Computed values

* N-decorated Σ13(510)/[001] STGB in bcc-Mo, interstitial, 3.95 solute atoms per nm²: r2SCAN nearest-neighbor N-Mo distance (shortest) 2.07 angstrom, Bader partial charge on the N solute -1.55 e, dilation normal to the GB plane relative to the clean GB 0.23 angstrom
* gas-phase dissociative ionization e⁻ + TaCl4(dmp) → TaCl4⁺ + dmp + 2 e⁻, dmp: 3-dimethylaminopropyl: PBE0-D3(BJ)//ωB97X-D3(BJ) (remark: not checked against measurements) reaction threshold energy from thermochemistry at 0 K 10.25 eV
* Ru(0001), with a full layer of H in fcc hollows, surface Ru atom (bonded to 2 H and 9 Ru; 0.1 Å below the adsorbate-free surface's top heavy atom) beside intact adsorbed NH2, coverage 0.99 per nm²: r2SCAN+rVV10 (remark: at best metastable, as a reacted form is lower; a bond of the surface opens) minimum Ru–H bond length 1.88 angstrom, d$_{max}$(Ru–H) 1.89 angstrom, shortest Ru–Ru bond length 2.52 angstrom, maximum Ru–Ru bond length 2.73 angstrom
* molybdenite (MoS$_{2}$) (P6$_{3}$/mmc, no. 194), Nb atom occupying a Mo lattice site, with the pure elements as reservoirs: rev-vdW-DF2 with HSE06 band edges (remark: not checked against measurements) formation energy ΔE$_{f}$ with the Fermi level at the center of the bandgap -1.11 eV, equilibrium charge state for a mid-gap Fermi level -1 e
* dimerized Si(100) (2×1) with a monolayer of H, one on each dimer atom, Ir atom (in C10H14IrO4; bonded to 4 O, and to Si of the surface) of the adsorbed product of the step Si-H* + Ir(acac)3 → Si-Ir(acac)2* + Hacac, coverage 0.85 per nm²: r2SCAN on r2SCAN+rVV10 geometries (remark: the product may have lower forms) Bader atomic charge q(Ir) in the electronic ground state 0.56 e, net Bader charge of the core-ionized iridium atom, core-hole charge included 0.65 e, number of electrons gained by the adsorbate on core-hole formation from Bader analysis, which overestimates the charge transfer 0.34
* Al(N(CH3)2)Br2 adsorbed on Al-terminated Al3Ta(110): optB88-vdW//rev-vdW-DF2 (remark: the same calculation in rev-vdW-DF2 missed its lab check) binding energy to the surface (negative if bound) -2.83 eV, formation energy relative to Al(s), HBr(g), CH$_{4}$(g), NH$_{3}$(g) and H$_{2}$(g) -3.64 eV
* clean GaN(0001)-(2×2) with Ga adatoms, reaction Al(CH3)3(g) → Al(CH3)2* + CH3* (dissociative adsorption; Al(CH3)2 goes to the Ga rest atom and CH3 to the Ga adatom) at an adatom and the nearest rest atom (bare Ga and bare Ga), 1.05 nm² cell: HSE06-D3(BJ)//r2SCAN+rVV10 (remark: r2SCAN+rVV10 missed its lab check on barriers; a higher saddle may lie on the way; the saddle covers only a later part of the step) reaction barrier referenced to the starting point of the path 0.02 eV, energy of the transition state above the separated reactants -2.00 eV, energy barrier of the reverse step 0.34 eV, ΔE‡_overall, largest rise from any state to a subsequent one 0.02 eV
* the gas-phase dissociative ionization e⁻ + MoO2FCl → MoOFCl + O⁺ + 2 e⁻: PBE0-D3(BJ)//ωB97X-D3(BJ) (remark: not checked against measurements) reaction threshold energy from thermochemistry at 0 K 19.81 eV
* CaF2-type CoSi$_{2}$: RPBE//rev-vdW-DF2 heat of formation at 298 K from harmonic phonons -0.419 eV/atom
* a shorted capacitor of polar (Pca21) ZrO2 (001) between Ag(111) electrodes, 8 cation planes thick, fcc Ag strained to fit the film, abrupt single-domain model, polarization counted from cubic fluorite: LDA on r2SCAN+rVV10 geometries (remark: the same calculation in HSE06 missed its lab check; the electrode is strained by up to 5.3%) n-type Schottky barrier with polarisation pointing away from the interface 1.79 eV, n-type Schottky barrier with polarisation pointing towards the interface 1.62 eV, depth of the valence-band maximum below the electrode Fermi level (P away from the interface) 2.08 eV, Schottky barrier for holes Φ$_{Bp}$ (P toward the contact) 2.25 eV
* a-InGaZnO$_{4}$ (cooling rate 3 K/ps), In atom (bonded to 5 O; to 4 O without the defect; 2.61 Å from the defect) at an O vacancy holding two H (charge +2; as one H on metal and a hydroxyl; the missing O was bonded to 3 In and 1 Zn; nearest metals In at 2.1 Å, In at 2.1 Å, In at 2.6 Å, Zn at 2.7 Å and Ga at 3.2 Å): HSE06 on r2SCAN geometries (remark: such values missed their lab check, which had only other elements; a learned potential made the glass) C_Q(¹¹⁵In) -379 MHz
* amorphous indium gallium zinc oxide with an atomic ratio of In:Ga:Zn = 3:2:1, O atom (bonded to 2 In and 1 Ga; 3.68 Å from the defect) at interstitial H (charge +1; as a hydroxyl; nearest metals In at 2.5 Å, In at 2.7 Å, In at 2.7 Å, In at 2.9 Å and Ga at 2.9 Å): r2SCAN (remark: such values missed their lab check; a learned potential made the glass) NQCC C_Q for ¹⁷O 5.75 MHz, quadrupolar asymmetry 0.07
* CH$_{2}$-bridged OSG (SiCOH) with CH$_{2}$ at 25% of the bridging sites (modeled as Si$_{32}$C$_{16}$O$_{48}$H$_{32}$), reaction Si-C + H2 → Si-H + H-C of one molecule with one Si-C bond, at one 1.88 Å bond picked for a low transition state, with the attacked Si bonded to 1 O and 3 C, and the leaving C to 2 H and 2 Si at angles of 107°, 108° and 117° to the bond: r2SCAN on r2SCAN+rVV10 geometries (remark: barely checked against measurements; the glass is a bond-switching model; other bonds change too; probably about 0.2 eV too low, to judge by coupled cluster on molecules) transition-state energy relative to the gas-phase molecule and pristine glass 2.67 eV, reaction barrier measured from the molecule's most stable state beside the bond 2.58 eV
* gas-phase dissociation BCl3(PMe3)⁺ (in loosely held pieces) → BCl3⁺ + PMe3: ωB97M-V//ωB97X-D3(BJ) (remark: not checked against measurements) ΔE$_{diss}$(0 K) 3.87 eV
* hydroxylated m-ZrO$_{2}$(-111) slab with 4.5 bridge-bonded OH per nm² of surface, surface O atom (bonded to Zr, and to Zr of the adsorbate; accepting an H bond from O; 0.4 Å above the adsorbate-free surface's top heavy atom) beside the adsorbed product of the step O-H* + Zr(NMe2)4 → O-Zr(NMe2)3* + HNMe2, coverage 0.75 per nm²: r2SCAN ΔSCF on r2SCAN+rVV10 geometries (remark: its lab check passed, but had no case like this; the product may have lower forms) O 1s core ionization energy (relative to the vacuum level of the surface with no adsorbate, calibrated using one experimental peak) 534.42 eV, ΔBE(O 1s) vs. the substrate peak -0.24 eV, O 1s CLS in the initial-state approximation, relative to the substrate peak -0.21 eV, O 1s core-level shift from the substrate line (final-state part only) -0.03 eV
* aqueous cleavage of the Ge-Ge bond of GeH3-GeH3 (a cluster model of germanium) by HF2⁻, 3 further explicit waters, etchant at 1 mol/L, direct path with no adduct: r2SCAN-D4/SMD//B3LYP-D4 (remark: this method missed its lab check; in ωB97M-V/SMD it lies below a neighboring minimum, so is no barrier from that side) ΔG of TS2 vs. separated reactants (H transfer, 25 °C) 134.4 kJ mol⁻¹